Calculated properties

- 4H-silicon carbide in P63mc, As-on-Si substitution complexed with a Mg-on-Si substitution, 4H polytype, charge +1, spin 1, on the hexagonal site of Si and the quasi-cubic site of Si, about Cs symmetry, nucleus: Si with 4 C at 1.86 to 1.90 Å, 1.86 Å from the atom with the most spin: r²SCAN on HSE06 geometries (remark: the isotropic part lacks core polarization) isotropic ²⁹Si hyperfine coupling a 13.9 MHz, axial ²⁹Si hyperfine coupling b (A∥ = a + 2b) 0.13 MHz
- diamond cubic silicon, Sn at a substitutional site complexed with Cu in an interstitial position, charge 0, spin 1/2, about C2v symmetry, nucleus: Si with 4 Si at 2.36 Å, 4.71 Å from the atom with the most spin, mean of 2 alike: r²SCAN on HSE06 geometries (remark: probably depends on the cell's size; the isotropic part lacks core polarization) isotropic ²⁹Si hyperfine coupling a -28.0 MHz, axial ²⁹Si hyperfine coupling b (A∥ = a + 2b) -0.44 MHz